First-principles data

crystal	case	theory	remark	ΔV (top vacuum − bottom vacuum) [mV]	ω$_{shear}$ (rigid layers) [cm-1]	rigid-layer breathing mode frequency [cm-1]
SnSSe (S/Sn/Se, bottom to top) atop monolayer ZrSe$_{2}$, AbC AcB stacking	bottom-up stacking notation, uppercase anions, strained into a commensurate 1×1 cell	rev-vdW-DF2	not checked against measurements; rough, as the gap is nearly or fully closed	329.0	17.0	32.0